DFT results

* formation of SiHCl<sub>2</sub>SiCl<sub>3</sub> from SiCl<sub>4</sub> and SiHCl via gas-phase insertion: ωB97X-D3(BJ) first reactant's reacting Si–Cl bond length 2.02 Å, Mayer bond order in reactant 1 of the Si–Cl bond involved in the reaction 1.25, Hirshfeld atomic charge on silicon in reactant 1 0.34 e
* product complex (PC) for the silylation RhCl₃(g) + Si₂Cl₆(g) → Rh(SiCl₃)Cl₂(g) + SiCl₄(g), calculated as a singlet: ωB97X-D3(BJ) r(Si–Cl) for the bond made in the reaction 2.05 Å, silicon-chlorine bond order from Mayer analysis for the bond that the reaction forms 1.08
* intermediate in the aqueous cleavage of the Si-Cl bond of Si(SiH3)3-Cl (a cluster model of silicon after a halogen's etch) by HF2⁻, no further explicit waters, etchant at 1 mol/L, associative path; at this point: adduct: B3LYP-D4/C-PCM internuclear distance of the scissile Si–Cl bond to the leaving group 2.620 Å, new Si–F bond length 1.771 Å, angle subtended at the central atom by the added group and the leaving group 180 deg
* the gas-phase oxidative addition Rh(Me-amd)(CO) + SiH2Cl2 → Rh(Me-amd)(SiH2Cl)Cl(CO), Me-amd: N,N'-dimethylacetamidinate: ωB97X-D3(BJ) Si···Cl distance for the cleaved bond in the product 2.65 Å, Si–Cl Mayer bond order in the product (broken bond) 0.27, Rh-Si distance in the product (new bond) 2.26 Å, Mayer bond order of the new Rh-Si bond in the product 0.95, Rh-Cl distance in the product (new bond) 2.33 Å, Mayer bond order of the new Rh-Cl bond in the product 0.78
* gas-phase conversion of SiHCl<sub>3</sub> to SiHBrCl<sub>2</sub> via protonolysis by HBr with release of HCl: ωB97X-D3(BJ) first reactant's reacting Si–Cl bond length 2.03 Å, Mayer bond order in reactant 1 of the Si–Cl bond involved in the reaction 1.22, Hirshfeld atomic charge on silicon in reactant 1 0.35 e, d(H–Br) of the reacting bond in the second reactant 1.42 Å, H-Br Mayer BO (reacting bond, reactant 2) 0.99